First-principles data

RPBE on rescaled PBEsol geometries run on Ni in Fm-3m, free-standing 0.48 nm diameter [100] nanowire, 6 atoms per repeat, 300 K, current along the wire (remark: not checked against measurements) finished: ballistic Landauer conductance = 2.89 G₀, G_ballistic/A = 1.18 ×10¹⁵ S/m², per-area ballistic conductance ratio (G/A)/(G/A)_bulk = 0.671, CRTA conductivity divided by the bulk value at identical τ = 0.956, majority-spin ballistic conductance fraction G_maj/(G_maj + G_min) = 52 %